First-principles data

WMo2S2Se4 (space group Cm, #8) / r2SCAN+D3(BJ) (remark: without LO-TO splitting) / ω_max(Γ) 414 cm-1
EuAgSeF (space group P4/nmm, #129), under uniaxial strain of +2% in the [110] direction / PBEsol+U / maximum local spin moment 6.738 μ_B